Calculated properties

According to r2SCAN+rVV10//rev-vdW-DF2, the CH$_{3}$CH(CH$_{2}$)CH$_{3}$ detachment step on Al–Ru-terminated RuAl(110) (AlCp(CH$_{3}$CH(CH$_{2}$)CH$_{3}$)2* → AlCp(CH$_{3}$CH(CH$_{2}$)CH$_{3}$)* + CH$_{3}$CH(CH$_{2}$)CH$_{3}$*) (remark: this method puts whole depositions too far uphill; an adsorbate's ring lies on the surface, and has nearly left its metal; the slab's lower magnetic state isn't used) has a reaction energy (each species adsorbed separately) of -0.19 eV.
According to RPBE//rev-vdW-DF2, the SiH$_{2}$I$_{2}$* → SiH$_{2}$I* + I* step on Si-terminated t-MoSi$_{2}$(112) at a (CH$_{3}$)$_{3}$CN precoverage of 2.4 nm⁻² (cell cross-section 1.65 nm^2) (remark: not checked against measurements) has a reaction energy (each species adsorbed separately) of 0.23 eV.
At the optB88-vdW//rev-vdW-DF2 level, the elementary step CH$_{2}$C(O)CHCHCHCH* + O* → CH$_{2}$C(O)CHCHCHC* + OH* on Pt(111) (remark: not checked against measurements) shows a reaction energy (each species adsorbed separately) of 0.23 eV.
At the rev-vdW-DF2 level, the reaction Al(N(CH3)2)(MeCp)* → Al(N(CH3)2)* + (MeCp)* on Al-terminated D023-ZrAl3(110) (remark: this method puts whole depositions too far uphill) shows a reaction energy (each species adsorbed separately) of 0.45 eV.
At the r2SCAN+rVV10 level, the etch step (*Ge)GeI3 → *GeI + GeI2(g) (GeI2 leaving; once the site has reacted with 2 HI) on Ge(100)-2×1 with the dangling bond of every dimer atom saturated by one H (supercell cross-section 1.28 nm²) (remark: not checked against measurements; may include the relief of strain in an etched pit) shows a reaction energy (to the adsorbed products, before desorption) of 0.29 eV.
According to r2SCAN+rVV10, the reaction N-SiH2(NHtBu)* + N → N-SiH(NHtBu)* + NH (hydrogen abstraction by a radical; following N-H* + SiH2(NHtBu)2 → N-SiH2(NHtBu)* + tBuNH2; the grafted Si is bonded to one NH of the surface) on β-Si$_{3}$N$_{4}$(0001) slab with 6.0 NH$_{2}$ and 6.0 NH surface sites per nm² (slab area 1.50 nm² per cell) (remark: not checked against measurements) has a reaction energy (from the separated reactants to the separated products) of 0.36 eV, a reaction energy (from the separated reactants to the separated products, at the best site found) of 0.29 eV, a reaction energy (from the separated reactants to the adsorbed products, before desorption) of 0.08 eV and a desorption energy of the gaseous product of 0.28 eV.
According to PBE0-D3(BJ) on r2SCAN+rVV10 geometries, the reaction Si-H + HBr → Si-Br + H2 of one molecule with one Si-H bond in a-SiCN:H with 21 at.% H (modeled as Si$_{46}$N$_{32}$C$_{26}$H$_{28}$) (single typical site, bond length 1.49 Å, target Si coordination: 1 H, 1 N, 2 C, leaving H coordination: 1 Si) (remark: the same calculation in r2SCAN+rVV10 missed its lab check on reaction energies; the glass is a bond-switching model; this glass's gap and easiest reactions may be those of defects) has a reaction energy (from the free gas and the empty glass, with the by-product removed to the gas, negative if favourable) of -0.80 eV.
At the rev-vdW-DF2 level, CH$_{3}$CH$_{2}$OH* → CH$_{3}$CHOH* + H* on Ir(111) with 1.9 hfac ligands per nm² preadsorbed (1.61 nm² cell, hfac: hexafluoroacetylacetonate) (remark: not checked against measurements) shows a reaction energy (each species adsorbed separately) of 0.08 eV.
At the RPBE//r2SCAN+rVV10 level, the reaction AsHC(CH3)3* → AsH* + H* + CH2C(CH3)2(g) (β-hydride elimination; the group's β H atom goes to a surface P atom that is bonded to its site) at two bonded surface atoms (In-AsHC(CH3)3 and P-H) on otherwise unpassivated InP(110) surface (periodic surface cell, 1.47 nm²) (remark: not checked against measurements) shows a reaction energy (to the separated products) of 1.32 eV, a reaction energy (to the adsorbed products, before desorption) of 1.53 eV and a desorption energy of the gaseous product of -0.22 eV.
According to optB88-vdW//rev-vdW-DF2, the reaction C6H6* + O* → cyclo[CCHCHCHCHCH]* + OH* on Rh(100) (remark: not checked against measurements) has a reaction energy (each species adsorbed separately) of 0.90 eV.
At the r2SCAN+rVV10 level, the reaction Si-O + HBr → Si-Br + H-O of one molecule with one Si-O bond in B/P co-doped amorphous silica (3 B and 2 P per 14 Si, Si$_{28}$B$_{6}$P$_{4}$O$_{75}$ supercell) (one typical bond, r = 1.62 Å, θ(Si–O–Si) = 142°, nearest neighbors of attacked Si: 4 O, of leaving O: 2 Si) (remark: this method missed its lab check on reaction energies; the glass is a bond-switching model; the attacked bond doesn't fully break) shows a reaction energy (from the free gas and the empty glass, negative if favourable) of 1.35 eV.
At the r2SCAN on r2SCAN+rVV10 geometries level, the reaction In-O + H2 → In-H + H-O of one molecule with one In-O bond in In$_{2}$O$_{3}$ in the amorphous state (lowest obtained in a survey of bonds of the same type) (remark: the same calculation in r2SCAN+rVV10 missed its lab check on reaction energies; a learned potential made the glass; the search is unsure in glasses with a metal; reducing the cations instead may be far more favourable; the attacked bond doesn't fully break) shows a reaction energy (from the free gas and the empty glass, negative if favourable) of -0.32 eV.